- Ga8Te3Se4S in P1, Bi-for-Se substitution (Bi_{Se}) (site 3 of 4), 1 of 8 replaced: rVV10 calculated E_gap (HOMO-LUMO) 0.000 eV
- sinoite (disilicon dinitride oxide), vanadium-for-Si substitution, 1 of 16 replaced: hybrid DFT (HSE06) calculated E_gap (HOMO-LUMO) 3.003 eV, net spin magnetic moment per cell 1 μ_B, maximum local spin moment 0.974 μ_B
- fergusonite yttrium tantalate in C2/c, Te-for-Ta substitution (Te_{Ta}), 1 of 4 replaced: HISS calculated E_gap (HOMO-LUMO) 1.848 eV, net spin magnetic moment per cell 1 μ_B, maximum local spin moment 0.202 μ_B
- CsLi2H3O3 in P21/m, P-for-O substitution (P_{O}) (site 2 of 3), P doping level: 16.7%: evGW0@r²SCAN calculated E_gap (HOMO-LUMO) 3.210 eV
- YbMgSn in P31m, neutral Yb vacancy (V_{Yb}), 27 atoms per supercell: SCAN (remark: 4f levels left out) calculated E_gap (HOMO-LUMO) 0.000 eV
- scheelite-type YVO4 in I41/a, Ru substituting for V, 1 in 4: hybrid DFT (HSE06) calculated E_gap (HOMO-LUMO) 2.071 eV, net spin magnetic moment per cell 1 μ_B, maximum local spin moment 0.660 μ_B
- Rb2CuF5 in P4/mmm: LC-ωPBE calculated E_gap (HOMO-LUMO) 8.920 eV, maximum local spin moment 1.288 μ_B
- InGaAl2N4 in I-42m, neutral In vacancy (V_{In}), 40 atoms per supercell: HISS calculated E_gap (HOMO-LUMO) 1.043 eV, net spin magnetic moment per cell 3 μ_B, maximum local spin moment 0.585 μ_B